Simulation summary

a mean-field microkinetic model on rev-vdW-DF2 (worse than guessing on published processes) gives thermal ALD growth of Rh on the Rh(111) surface with (η5-C5H5)Rh(η4-C4H6), HI and H<sub>2</sub> pulsed in that order (doses: 10 Pa for 2 s then 100 Pa for 10 s then 100 Pa for 10 s, with 5 s purges) (remark: this model missed its lab check; the precursor already loosens a ligand as it lands; the model has no sink for the precursor's carbon, so any that stays limits growth; by-products leave only because the model's crowding weakens their binding; self-limited growth, with solid C favoured) a net Rh atom uptake per ALD cycle at 200 °C of 0.20 atoms/nm². a mean-field microkinetic model on r2SCAN+rVV10//rev-vdW-DF2 (worse than guessing on published processes) gives thermal ALD of RhSi on Si-terminated MnP-type RhSi(011) (axes b < a < c) from [RhCl(CO)2]2, then SiH3Cl (doses: 10 Pa for 2 s then 100 Pa for 10 s, with 5 s purges) (remark: this model missed its lab check; growth from the precursor alone may be false; the model has no sink for the precursor's carbon, so any that stays limits growth; some by-products' volatility is assumed; saturation is unsure, as dense layers rebuild the surface; no growth of RhSi, with solid SiC favoured; that may be false, as this functional puts deposition too far uphill; not yet steady) a net Rh atom uptake per ALD cycle at 100 °C of 0.00 atoms/nm² and a net Si atom uptake per ALD cycle at 100 °C of 0.00 atoms/nm².